First-principles data

| formula | space group | case | theory | remark | result |
|---|---|---|---|---|---|
| SiH<sub>3</sub> on Ni/Si-terminated NiSi(111) with 7.8 preadsorbed Ni atoms/nm² | - | surface cell area 1.16 nm² | rev-vdW-DF2 | an adsorbed state may be short-lived | nearest surface Ni distance from adsorbate Si 2.26 angstrom; nearest surface Ni distance from adsorbate H 1.61 angstrom; r<sub>max</sub>(Si–H), adsorbate-internal bonds 1.75 angstrom |
| amorphous AlN with one added Sb atom | - | charge -1, Fermi level at the gap centre, ⟨lowest-energy site⟩ averaged over the simulation cells | DD-PBE0 on r2SCAN geometries | not checked against measurements; a learned potential made the glass | solution energy relative to an isolated Sb atom 1.50 eV |
| amorphous Ga-Zn-O with Ga:Zn = 2:1 | - | O atom (bonded to 2 Ga and 1 Zn; 3.99 Å from the defect) at interstitial H (charge -1; as H on metal; nearest metals Ga at 1.6 Å, Zn at 1.9 Å, Ga at 3.0 Å, Ga at 3.3 Å and Ga at 3.6 Å) | LAK on r2SCAN geometries | such values missed their lab check; a learned potential made the glass; usually not the lowest form at this charge; includes a lasting rearrangement of the glass | C_Q (e²qQ/h) of ¹⁷O 4.98 MHz |
| amorphous In-Ga oxide (In:Ga = 1:1) | - | O atom (bonded to 3 Ga; 3.95 Å from the defect) at an O vacancy (charge 0; the missing O was bonded to 3 Ga; nearest metals Ga at 1.4 Å, Ga at 1.9 Å, Ga at 2.3 Å, In at 3.4 Å and Ga at 3.7 Å) | r2SCAN | such values missed their lab check; a learned potential made the glass | C_Q (e²qQ/h) of ¹⁷O 6.21 MHz; electric field gradient asymmetry parameter 0.29 |
| amorphous In-Zn-O with In:Zn = 1:5 | - | O atom (of those within 4 Å) whose 1s level changes most at interstitial H (charge -1) | LAK ΔSCF on r2SCAN geometries | not checked against measurements; a learned potential made the glass; without the cell's charged background, about 0.2 eV higher per unit of positive charge; some sites aren't minima in HSE06; some sites include a lasting rearrangement of the glass; most sites probably have a lower form | mean O 1s core-level binding-energy shift over 24 sites (relative to the O mean in the defect-free film) -0.16 eV; O 1s core-level shift (CLS) from the mean O 1s BE of the defect-free film, minimum across 24 sites -0.97 eV; maximum ΔE<sub>B</sub>(O 1s) over 24 sites, referenced to the mean for O in the defect-free film 0.51 eV; O 1s core-level binding energy shift relative to the O average in the defect-free film, averaged over the 3 sites bonded to 1 In and 2 Zn -0.67 eV; O 1s core-level binding energy shift relative to the O average in the defect-free film, averaged over the 8 sites bonded to 1 In and 3 Zn -0.05 eV; mean O 1s binding energy of the 7 sites bound to 4 Zn minus that of all O atoms in the defect-free film -0.17 eV |
| amorphous In-Ga-O with In:Ga = 1:5 | - | O atom (neighbours Ga at 1.82 Å (which has 4 O), Ga at 1.89 Å (5 O), In at 2.14 Å (6 O)), defect-free quenched configuration #6, spectral broadening 1 eV, measured ZnO peak used as the energy calibration standard | LAK with a full core hole on r2SCAN geometries | not checked against measurements; a learned potential made the glass | X-ray absorption cross-section σ at O K-edge peak 1 of 3 1.10 Mb; O K-edge XANES peak height (absolute cross section, 2nd of 3 peaks) 0.80 Mb; oxygen K-edge X-ray absorption cross section at peak 3 of 3 0.93 Mb |
| C-type dysprosia | - | point defect Zr<sub>Dy</sub>, at the 8a Wyckoff position, CN = 6 (O), d<sub>avg</sub> = 2.28 Å, Δμ<sub>i</sub> = 0 for all exchanged species, referenced to the pure elements | rev-vdW-DF2 with HSE06 band edges | the guest's 4f shell is frozen; not checked against measurements | formation energy (E<sub>F</sub> = E<sub>g</sub>/2) -0.58 eV |
| aluminum nitride | P6<sub>3</sub>mc, #186 | ordered alloy with Te substituting for 1 of 8 N atoms, WZ structure, P3m1 Al<sub>8</sub>N<sub>7</sub>Te cell, charge state q = 0 | PBEsol | - | mean lattice parameter ⟨a⟩ (host-cell basis) 3.257 angstrom; average c-axis length normalized to the host unit cell 5.274 angstrom |